DFT results

crystal	system	method	mean bond length from Cu to the ligand's amine N [Å]	number of hydrogen bonds donated to the outer waters	number of hydrogen bonds accepted from the outer waters
[Cu(C2H8N2)3]²⁺(aq)	octahedral, doublet, ligand bound by 6 amine N; ligand, in any protonation state: ethylenediamine	B3LYP-D4/C-PCM with 12 explicit outer waters	2.204	5	0.00